Simulation summary

Formula & Symmetry & System & Functional & Volume [Å³ per atom] \\
\hline
LaLuO3 & Pnma & -1.5% uniaxial strain along [010] & SevenNet-l3i5 (machine-learned potential) & 15 \\